At the PBE+D3(BJ) level, Bi₃SbTe₆ in Cm, no. 8 (-2% biaxial strain in the (100) plane) shows a strain energy of 5.568 meV/atom and an average of the two in-plane principal stresses (tension taken as positive) of -1.376 GPa.
According to rev-vdW-DF2, MgTiS₃ in P4mm, no. 99 has a computed VBM–CBM gap of 0.81 eV.